trigonal W3Nb2TaC3 in P3m1, No. 156 by PET-OMat-S (machine-learned potential) (remark: without LO-TO splitting) -> maximum zone-center phonon frequency (no LO-TO splitting) 643 cm-1
tetragonal Pt5CdP in P4/mmm, No. 123 by PET-OMat-S (machine-learned potential) (remark: without LO-TO splitting) -> maximum zone-center phonon frequency (no LO-TO splitting) 306 cm-1
trigonal Hf2NaN3 in P-3m1, No. 164 by DFT-r2SCAN (remark: without LO-TO splitting) -> maximum zone-center phonon frequency (no LO-TO splitting) 651 cm-1
SnSi3 in R-3m, -3% biaxial strain in the (0001) plane by DFT-PBEsol (remark: without LO-TO splitting) -> maximum zone-center phonon frequency (no LO-TO splitting) 480 cm-1
chalcopyrite AlAgS2, (110) plane strained biaxially by -1.2% by DFT-r2SCAN (remark: without LO-TO splitting) -> maximum zone-center phonon frequency (no LO-TO splitting) 453 cm-1
monoclinic LaHS2 in P21/m, No. 11, ε_[100] = -3%, uniaxial by DFT-PBEsol (remark: without LO-TO splitting) -> maximum zone-center phonon frequency (no LO-TO splitting) 2556 cm-1
tetragonal Al2Se2Te in I41md, No. 109 by DFT-PBEsol (remark: without LO-TO splitting) -> maximum zone-center phonon frequency (no LO-TO splitting) 427 cm-1
Cu3TaSSe3 in R3m by DFT-r2SCAN (remark: without LO-TO splitting) -> maximum zone-center phonon frequency (no LO-TO splitting) 404 cm-1
orthorhombic CdSrBaAs2 in Cmc21, No. 36, in the BaSrMgAs2 lattice by DFT-r2SCAN (remark: without LO-TO splitting) -> maximum zone-center phonon frequency (no LO-TO splitting) 175 cm-1
rhombohedral TiTeH2 in R-3m, No. 166, in the HfTeH2 lattice by rVV10 (remark: without LO-TO splitting) -> maximum zone-center phonon frequency (no LO-TO splitting) 1213 cm-1
IrAgCu2 in P4/mmm, at 10 GPa by PET-OMat-S (machine-learned potential) (remark: without LO-TO splitting) -> maximum zone-center phonon frequency (no LO-TO splitting) 248 cm-1
tetragonal Ru5CoTa2 in I4/mmm, No. 139 by DFT-PBEsol (remark: without LO-TO splitting) -> maximum zone-center phonon frequency (no LO-TO splitting) 256 cm-1
BiSbV2O8 in P2 by DFT-r2SCAN (remark: without LO-TO splitting) -> maximum zone-center phonon frequency (no LO-TO splitting) 902 cm-1
Sc2HfS4 in Cmmm by DFT-r2SCAN (remark: without LO-TO splitting) -> maximum zone-center phonon frequency (no LO-TO splitting) 345 cm-1
orthorhombic ZnPb3S4 in Amm2, No. 38 by MACE-MPA-0 (machine-learned potential) (remark: without LO-TO splitting) -> maximum zone-center phonon frequency (no LO-TO splitting) 273 cm-1
MoRuGe in P-6m2 by PET-MAD-S 1.6 (machine-learned potential) (remark: without LO-TO splitting) -> maximum zone-center phonon frequency (no LO-TO splitting) 252 cm-1
Ni2GeO4 in Fd-3m by DFT-HSE06 (remark: without LO-TO splitting) -> maximum zone-center phonon frequency (no LO-TO splitting) 771 cm-1
Sc2HfN3 in Immm by DFT-r2SCAN (remark: without LO-TO splitting) -> maximum zone-center phonon frequency (no LO-TO splitting) 576 cm-1
monoclinic TiMoSiGe3 in C2, No. 5 by DFT-PBEsol (remark: without LO-TO splitting) -> maximum zone-center phonon frequency (no LO-TO splitting) 345 cm-1
cubic TlLi3 in Fm-3m, No. 225, (111) plane strained biaxially by +1% by HISS (remark: without LO-TO splitting) -> maximum zone-center phonon frequency (no LO-TO splitting) 346 cm-1
Ba3Zn2Sb4 in C2/m by DFT-HSE06 (remark: without LO-TO splitting) -> maximum zone-center phonon frequency (no LO-TO splitting) 186 cm-1
TaNiSi in F-43m, at 20 GPa by MACE-MPA-0 (machine-learned potential) (remark: without LO-TO splitting) -> maximum zone-center phonon frequency (no LO-TO splitting) 361 cm-1
hexagonal Ti3La in P-6m2, No. 187 by DFT-PBEsol (remark: without LO-TO splitting) -> maximum zone-center phonon frequency (no LO-TO splitting) 247 cm-1
trigonal Ta3VCN3 in P3m1, No. 156 by DFT-PBEsol (remark: without LO-TO splitting) -> maximum zone-center phonon frequency (no LO-TO splitting) 693 cm-1